With HSE06, we obtain for In_Hf–N_O in monoclinic hafnium oxide (remark: the host may rearrange around In_Hf(+1); the host may rearrange around N_O(+6); N_O(+6) may not be converged) an association energy for Fermi level at the host's own trapped hole's level (energy cost of separating the pair) of 1.01 eV.